Ba1 Ca1 O12 P4 (#14), at 300 K by r2SCAN meta-GGA -> 50% quantile of the κ_L-weighted phonon frequency distribution for a 100 nm grain size 53 cm⁻¹